Computed values

Ti₂PbSiO₆ in P4mm, tetragonal, constrained to the PbTi₂GeO₆ lattice by r²SCAN -> mean distance to the nearest neighbour 1.917 Å, mean distance from the Si site to its 4 nearest neighbours 1.948 Å
Zn₂Cd₂S₃Se in P3m1, trigonal, constrained to the Mg₂Zn₂S₃Se lattice by GGA-PBE -> mean distance to the nearest neighbour 2.397 Å, mean distance from the Cd site to its 4 nearest neighbours 2.518 Å
HfO2 in Pa-3 by GGA-PBEsol (remark: doubtful) -> mean distance to the nearest neighbour 2.093 Å, lattice constant a 5.126 Å, mean distance from the Hf site to its 6 nearest neighbours 2.093 Å
V₃Si in Pm3̄n, cubic, constrained to the Cr₃Si lattice by GGA-PBEsol -> mean distance to the nearest neighbour 2.302 Å, mean distance from the V site to its 14 nearest neighbours 2.598 Å
MnTe₂ in Pa3̄, cubic, constrained to the RuTe₂ lattice by GGA-PBE -> mean distance to the nearest neighbour 2.660 Å, mean distance from the Mn site to its 6 nearest neighbours 2.660 Å
HfWO2 in P-6, on the lattice of TiWO2 by GGA-PBE -> mean distance to the nearest neighbour 2.104 Å, mean distance from the Hf site to its first shell of neighbours 2.126 Å
SnAuLi₂ in F4̄3m, cubic, constrained to the Li₂AuGe lattice by GGA-PBEsol -> mean distance to the nearest neighbour 2.661 Å, mean distance from the Sn site to its 8 nearest neighbours 2.661 Å
Ru₆MoW in P6̄m2, hexagonal, constrained to the WMoCo₆ lattice by GGA-PBE -> mean distance to the nearest neighbour 2.518 Å, mean distance from the Ru site to its 12 nearest neighbours 2.535 Å
RuPtGeSi in P21, on the lattice of FePtGeSi by GGA-PBE -> mean distance to the nearest neighbour 2.432 Å, mean distance from the Ru site to its 4 nearest neighbours 2.473 Å
AlCoMnTa in F4̄3m, cubic, +1.5% strain along the [110] axis, no transverse cell relaxation by GGA-PBE -> mean distance to the nearest neighbour 2.575 Å, shortest distance from Co to its first shell of neighbours 2.574 Å, longest distance from Co to its first shell of neighbours 2.604 Å
TaWNb₂O₈ in Pmmm, orthorhombic, constrained to the Nb₂WVO₈ lattice by GGA-PBEsol -> mean distance to the nearest neighbour 1.971 Å, mean distance from the Ta site to its 6 nearest neighbours 2.013 Å
beta-Y₂Si₂O₇, +1.6% strain along the [001] axis, no transverse cell relaxation by GGA-PBE -> mean distance to the nearest neighbour 1.762 Å, shortest distance from O to its first shell of neighbours 1.646 Å, longest distance from O to its first shell of neighbours 1.655 Å
InS in C2/m, monoclinic, constrained to the InSe lattice by PBE+D3(BJ) -> mean distance to the nearest neighbour 2.581 Å, mean distance from the S site to its 3 nearest neighbours 2.609 Å
TaNbN2 in P-6, +1.5% shear strain between [11-20] and [1-100] by GGA-PBEsol -> mean distance to the nearest neighbour 2.072 Å, shortest distance from Nb to its first shell of neighbours 2.037 Å, longest distance from Nb to its first shell of neighbours 2.173 Å
MoWO₆ in Fm3̄m, cubic, +1% strain along the [111] axis, no transverse cell relaxation by GGA-PBE -> mean distance to the nearest neighbour 1.915 Å, shortest distance from Mo to its first shell of neighbours 1.914 Å, longest distance from Mo to its first shell of neighbours 1.914 Å
NbRb₃O₈ in I4̄2m, tetragonal, constrained to the K₃NbO₈ lattice by GGA-PBE -> mean distance to the nearest neighbour 1.858 Å, mean distance from the Rb site to its first shell of neighbours 2.789 Å